Computed values

wurtzite GaN (space group P63mc), W on Ga's site, charge +3, atom: Ga with 4 N at 1.91 to 2.08 Å, 3.3 Å from the defect; HSE06 ΔSCF on r2SCAN geometries (remark: such values missed their lab check, which had only other elements); Ga 2p BE shift vs. pristine crystal: 1.43 eV
monoclinic ZrO2 (space group P21/c), S on O's site, charge 0, on the O site with 3 Zr at 2.05 to 2.16 Å, atom: O with 4 Zr at 2.10 to 2.27 Å, 4.3 Å from the defect; PBEsol ΔSCF on r2SCAN geometries (remark: such values missed their lab check); O 1s core-level shift relative to the same site in the perfect crystal: 0.26 eV; O 1s core-level shift with respect to the site-averaged pristine bulk value: 0.48 eV
the reaction Al(CH3)2* + TiI4* → Al(CH3)2I* + TiI3* on Al-terminated γ-TiAl(110); rev-vdW-DF2 (remark: this method missed its lab check; an adsorbed state has a lower form, perhaps behind a barrier; a lower minimum lies just before the saddle; no saddle, and the path may rise further; a reactant or product has no intact minimum; the top lies below the separated reactants or products); proposed-path barrier height with the reactants adsorbed far apart as the zero of energy: -1.70 eV
decomposition of chemisorbed or physisorbed CH3CH(CH2)CH3 to surface-bound CH3C(CH2)CH3 and H on Al/Co-terminated CoAl(110); RPBE//rev-vdW-DF2; Ea from the adsorbed reactant: 0.39 eV
amorphous 1:3:2 indium-gallium-zinc oxide, O atom (of a hydroxyl; neighbours Ga at 1.97 Å (which has 4 O), Zn at 2.00 Å (4 O), Zn at 2.08 Å (4 O); H at 1.013 Å; 1.01 Å from the defect) at interstitial H (charge +1; as a hydroxyl; nearest metals Ga at 2.5 Å, Zn at 2.6 Å, Zn at 2.6 Å, Zn at 2.7 Å and Zn at 2.7 Å), 1 eV broadening, energy scale calibrated to ZnO's measured peak; r2SCAN with half a core hole (remark: such values missed their lab check; a learned potential made the glass); O K-edge absorption onset at a cross section of 0.25 Mb: 534.13 eV; center of gravity of the O K-edge absorption from 528 to 548 eV: 540.46 eV; E_peak (O K-edge XAS, peak 1 of 3): 536.3 eV; energy of the 2nd of 3 peaks in the O K-edge XANES: 541.1 eV; E_peak (O K-edge absorption, peak 3 of 3): 545.0 eV
P impurity in the coherent twin boundary (Σ3 [1-10](111) symmetric tilt) of FCC Cu, substituting for Cu, 3.01 solute atoms per nm²; r2SCAN meta-GGA (remark: the solute's site lies off the boundary plane); minimum P-Cu internuclear distance: 2.51 Å; Bader charge of the P solute: -0.57 e; grain boundary expansion relative to the clean boundary, measured along the boundary normal: 0.04 Å
the aqueous cleavage of the Si-N bond of Si(OSi(OH)3)(OH)2-NHSiH3 (a cluster model of nitride with silica on it) by H3PO4, 3 further explicit waters, etchant at 1 mol/L, associative path; r2SCAN-D4/SMD//B3LYP-D4 (remark: this method missed its lab check; ωB97M-V's Si-N barriers are far below those from measured etch rates); Gibbs free energy barrier at 25 °C (largest rise from the reactants or any preceding minimum): 19.8 kJ/mol; log10 of the pseudo-first-order Eyring rate constant per bond in s⁻¹ at 25 °C and 1 mol/L etchant: 9.3
amorphous 2:1:3 indium-gallium-zinc oxide, O atom (bonded to 1 Ga and 3 Zn at 1.84 to 2.11 Å), defect-free, quenched sample 2; r2SCAN meta-GGA (remark: such values missed their lab check; a learned potential made the glass); C_Q(¹⁷O): -2.60 MHz; ηQ: 0.68
the gas-phase reaction PH2(SH) → PH + H2S; r2SCAN-D4//PBE0-D3(BJ) (remark: not checked against measurements; the products need a change of spin); single-step barrier height in enthalpy at 298 K: 235.8 kJ/mol
diamond cubic Si (space group Fd-3m), interstitial Zn, charge +1, spin 1/2, about Td symmetry, nucleus: Si with 4 Si at 2.36 Å, 7.08 Å from the atom with the most spin, mean of 4 alike; HSE06 hybrid DFT (remark: probably depends on the cell's size); integrated spin magnetization in the atom's Voronoi volume: 0.001 electrons
solid Ag(C10H22O5)(hfac) (C10H22O5 has SMILES COCCOCCOCCOCCOC), molecular crystal, space group P21/c, 4 formula units per primitive cell; r2SCAN-D4//rev-vdW-DF2 (remark: the same calculation in rev-vdW-DF2 missed its lab check on differences between like compounds); electronic energy change on sublimation (no vibrational terms): 148.6 kJ/mol; latent heat of sublimation at 298 K, estimated by subtracting 2RT from the static energy: 143.6 kJ/mol; D4 term of the sublimation energy excluding zero-point and thermal effects: 82.5 kJ/mol
orthorhombic ZrSi2 (space group Cmcm), zirconium antisite on the silicon site (Zr_{Si}), the 4c Si site whose nearest neighbor is Si at 2.60 Å; r2SCAN + defect scattering theory (remark: not checked against measurements); direction-averaged residual resistivity per atomic percent in the dilute limit: 91.9 μΩ cm per at.%; a-axis residual resistivity per atomic percent in the dilute limit: 56.4 μΩ cm per at.%; b-axis residual resistivity per atomic percent in the dilute limit: 177 μΩ cm per at.%; residual resistivity increase per at.% of defects along [001], dilute limit: 41.8 μΩ cm per at.%
fluorinated β-Ga2O3(010), with 11.6 F per nm², ligand transfer F* + GaCl3 → Cl* + GaFCl2, which hands Cl to a top Ga atom (originally bonded to 3 F and 2 O), 1.37 nm² cell; transition-state theory on HSE06-D3(BJ)//r2SCAN+rVV10 (remark: r2SCAN+rVV10 missed its lab check on barriers; a higher saddle may lie on the way; a lower path may exist; the products lie above the transition state; the surface is metastable, as it has a lower form); log10 of the first-order rate constant in s⁻¹ for reaction of the adsorbed reactant at 150 °C: 3.6; log10 of the first-order rate constant in s⁻¹ for reaction of the adsorbed reactant at 250 °C: 5.4; log10 of the first-order rate constant in s⁻¹ for reaction of the adsorbed reactant at 350 °C: 6.7
SrTiO3 in the perovskite structure with 1 vacant Ti site and 2 vacant O sites for every 8 formula units, lowest arrangement found, stress-free, space group P1, pseudocubic axes a ≤ b ≤ c; r2SCAN+rVV10 (remark: not checked against measurements); unit-cell dimension a: 3.870 Å; cell parameter along the b axis: 3.873 Å; cell parameter along the c axis: 3.944 Å; V/Z: 59.10 Å³; average inter-octahedral bond angle at the shared anions: 168.9 degrees; largest cell-angle deviation Δθ_max from 90°: 0.5 degrees
surface reaction Al(N(CH3)2)(C2H5)2(ads) → Al(C2H5)2(ads) + N(CH3)2(ads) on the Al termination of Al3Ti(110); harmonic transition-state theory on rev-vdW-DF2 (remark: this method missed its lab check on barriers); log10(kf/s⁻¹) at 200 °C: 2.4; log10(kf/s⁻¹) at 300 °C: 4.3; log10(kf/s⁻¹) at 400 °C: 5.6; log10 of the reverse rate constant in s⁻¹ at 300 °C, per site at unit coverages: 3.6; log10 of the reactive sticking coefficient at 300 °C: -0.1
amorphous SiO2 surface with an OH density of 4.1 nm⁻², dimethylbis(methylcyclopentadienyl)hafnium adsorbed, 1.45 nm² cell; transition-state theory on HSE06-D3(BJ)//r2SCAN+rVV10 (remark: not checked against measurements; one patch of a glass that a learned potential made; the slab has a lower form); Arrhenius activation energy for molecular desorption (250 °C): 1.10 eV; log10 k_des (k_des in s⁻¹) for desorption of the intact molecule at 150 °C: 4.2; log10 k_des (k_des in s⁻¹) for desorption of the intact molecule at 250 °C: 6.7; log10 k_des (k_des in s⁻¹) for desorption of the intact molecule at 350 °C: 8.4; log10 k_des (k_des in s⁻¹) for desorption of the intact molecule at 450 °C: 9.6
the reaction Ru(dmbd)* → Ru* + dmbd* on Ru/Si-terminated CsCl-type RuSi(110), dmbd: 2,3-dimethylbutadiene; rev-vdW-DF2 (remark: the barrier may be too low, as DFT didn't follow the whole path; DFT didn't follow the whole path; the saddle is mainly another motion than the bond's breaking); length of the breaking Ru-C bond in the transition state: 3.38 Å; ν_imag of the transition state (magnitude, slab frozen): 33 cm-1; q_ads(TS), net Bader charge: -0.81 e; ΔZPE‡ (forward): -0.08 eV
polar o-Hf0.5Zr0.5O2 with 3.12% of the cations replaced by Sr and 1.56% of the O sites left vacant as compensation, (111) film at +2% biaxial strain, one quasi-random Zr16Hf15SrO63 cell; r2SCAN+rVV10; average dynamical charge of Sr, Born (transverse): 2.62 e; average dynamical charge of Hf, Born (transverse): 5.23 e; average dynamical charge of Zr, Born (transverse): 5.29 e; average dynamical charge of O, Born (transverse): -2.63 e
Zn-doped tetragonal (P42/nmc) ZrO2 with Zn on 3.12% of cation sites and compensating vacancies on 1.56% of O sites, clamped to the polar phase's (111) plane at -2% biaxial strain, in its own lowest orientation, one quasi-random Zr31ZnO63 cell; r2SCAN+rVV10; average QTAIM atomic charge of Zn: 1.36 e; average QTAIM atomic charge of Zr: 2.69 e; average QTAIM atomic charge of O: -1.35 e
W (space group Im-3m), in uniaxial strain normal to (111), lateral lattice held; r2SCAN meta-GGA; tension-positive in-plane direct stress along [1-10] at the highest stress reached: 33.8 GPa; in-plane normal stress component orthogonal to [1-10] at the stress maximum (positive if tensile): 33.8 GPa; smallest tungsten–tungsten separation at maximum stress between atoms that were neighbours at zero strain: 2.86 Å; longest W–W bond length at peak stress (bonds as defined in the unstrained crystal): 3.65 Å
intermediate in the aqueous cleavage of the Zr-N bond of ZrF3-NHZr(OH)3 (a cluster model of the oxidised surface of a nitride of Zr) by HCl, 3 further explicit waters, etchant at 1 mol/L, its parts already together, a path on which the metal first binds the new group; at this point: with the bond whole and a new group other than water on the metal; B3LYP-D4/C-PCM; d(Zr–N) for the bond to the leaving group: 2.259 Å
Mo(110)-(2×1) with 0.5 ML of O in threefold hollow sites, C atom (bonded to 3 H and C; 2.5 Å above the adsorbate-free surface's top heavy atom; one of 2 alike) of intact adsorbed AlEt3, coverage 0.89 per nm²; r2SCAN+rVV10 (remark: at best metastable, as a reacted form is lower); minimum C–H bond length: 1.09 Å; d_max(C–H): 1.10 Å; C–C bond length: 1.53 Å
gas-phase reaction Ge(OiPr)2 → Ge(OiPr) + OiPr; a collision-limit estimate on ωB97M-V//PBE0-D3(BJ) (remark: not checked against measurements); log10 of the upper-bound first-order rate constant (s⁻¹) in the high-pressure limit at 200 °C: -23.3; log10 of the upper-bound first-order rate constant (s⁻¹) in the high-pressure limit at 300 °C: -15.8; log10 of the upper-bound first-order rate constant (s⁻¹) in the high-pressure limit at 400 °C: -10.5
orthorhombic Si2ON2 (space group Cmc21), substitutional boron impurity at the silicon site (B_{Si}); r2SCAN meta-GGA; distance between B and its nearest neighbor O in the 0 charge state: 1.46 Å; off-center displacement of B (charge state 0): 0.10 Å